Within ωB97M(2)//PBE0-D3(BJ), the gas-phase reaction MoCpEt(CO)3 + NH3 → MoCp(NH2)(CO)3 + C2H6 (remark: not checked against measurements; the barrier from the reactants' complex may be much higher) is found to have an enthalpy of activation, ΔH‡, at T = 298 K for a single step, with separated reactants as the zero of enthalpy of 235.9 kJ mol⁻¹.
the gas-phase reaction of Pt(CH2CHCH2)2 with NH3 giving the oxidative-addition product PtH(CH2CHCH2)2(NH2) was studied in CCSD(T)//ωB97X-D3(BJ) (remark: the same calculation in ωB97M-V missed its lab check on activation energies; its basis overbinds saddles with such heavy atoms, so the barrier is probably too low), where its activation enthalpy ΔH‡ at 298 K for the singlet pathway from isolated reactants equals 169.1 kJ mol⁻¹.
the gas-phase reaction Al(tBu)Cl2 → AlHCl2 + Me2C=CH2 was studied in r2SCAN-D4//PBE0-D3(BJ) (remark: the same calculation in ωB97M-V missed its lab check), where its Δ‡H at 298 K (one step) equals 131.8 kJ mol⁻¹.
Within PBE0-D3(BJ), the gas-phase reaction TiCp(OMe)3 + H2 → TiCpH(OMe)2 + MeOH (remark: not checked against measurements) is found to have an enthalpy of activation, ΔH‡, at T = 298 K for a single step, with separated reactants as the zero of enthalpy of 134.8 kJ mol⁻¹ and an entropy of the transition state relative to the separated reactants at 298 K and 1 bar, single step of -134 J/(mol K).
Within ωB97M-V//ωB97X-D3(BJ), the ligand redistribution SiCl4(g) + SiH4(g) → SiHCl3(g) + SiH3Cl(g) (remark: not checked against measurements) is found to have an activation enthalpy ΔH‡ at 298 K for the singlet pathway from isolated reactants of 188.5 kJ mol⁻¹.
the gas-phase reaction BBr3 + CH3OH → BBr2OCH3 + HBr was studied in CCSD(T)//ωB97X-D3(BJ) (remark: the same calculation in ωB97M-V missed its lab check on activation energies; its basis overbinds saddles with such heavy atoms, so the barrier is probably too low), where its activation enthalpy ΔH‡ at 298 K for the singlet pathway from isolated reactants equals 10.7 kJ mol⁻¹.
Within PBE0-D3(BJ)//ωB97X-D3(BJ), the gas-phase reaction HN(CH3)2 + cyclo[NHSiH2NHSiH2] → CH3N(CH3)SiH2NHSiH2NH2 (second reactant: a molecular model of a silazane ring of two Si; surface modeled: silicon nitride) (remark: not checked against measurements; a structure keeps a stray imaginary mode) is found to have an activation enthalpy ΔH‡ at 298 K for the singlet pathway from isolated reactants of 23.7 kJ mol⁻¹.
Within ωB97M(2)//PBE0-D3(BJ), the gas-phase reaction As(NHtBu)3 → As(NH2)(NHtBu)2 + Me2C=CH2 (remark: not checked against measurements) is found to have a Δ‡H at 298 K (one step) of 282.0 kJ mol⁻¹.
the gas-phase reaction CuCp + H2O → Cu(OH) + CpH was studied in ωB97M(2)//PBE0-D3(BJ) (remark: not checked against measurements; the saddle lies below the separated products; the barrier from the reactants' complex may be much higher), where its enthalpy of activation, ΔH‡, at T = 298 K for a single step, with separated reactants as the zero of enthalpy equals 10.3 kJ mol⁻¹.
Within ωB97M(2)//PBE0-D3(BJ), the gas-phase reaction Al(CH3CH(CH2)CH3)Br2 → AlHBr2 + CH3C(CH2)CH3 (remark: the same calculation in ωB97M-V missed its lab check on main-group barriers) is found to have a one-step enthalpy of activation, 298 K of 119.4 kJ mol⁻¹.
the gas-phase reaction Al(iPr-amd)I2 → AlHI2 + CH3CH(CH3)NC(CH3)NC(CH3)CH3 (iPr-amd: N,N'-diisopropylacetamidinate) was studied in PBE0-D3(BJ) (remark: the same calculation in ωB97M-V missed its lab check on main-group barriers; the saddle lies below the separated products; a bond opens before this saddle, over an unknown barrier), where its one-step enthalpy of activation, 298 K equals 180.1 kJ mol⁻¹ and its activation entropy at 298 K and 1 bar (one step) equals -17 J/(mol K).
the gas-phase reaction HfCpCl3 + cyclo[NHSiH2NHSiH2] → Hf(NHSiH2NHSiH2(cyclo[CHCHCHCHCH]))Cl3 (second reactant: a molecular model of a silazane ring of two Si; surface modeled: silicon nitride) was studied in ωB97M-V//ωB97X-D3(BJ) (remark: not checked against measurements; another of the model's groups binds in the highest saddle, which may lie too low; a structure keeps a stray imaginary mode), where its activation enthalpy ΔH‡ at 298 K for the singlet pathway from isolated reactants equals 81.2 kJ mol⁻¹.